* KTlAg<sub>6</sub>Se<sub>4</sub> (Cm): DFT-PBEsol (remark: doubtful: it includes the strain energy of another functional's geometry) formation energy referenced to the C2/m phases of KAg<sub>3</sub>Se<sub>2</sub> and TlAg<sub>3</sub>Se<sub>2</sub> -0.397 meV per atom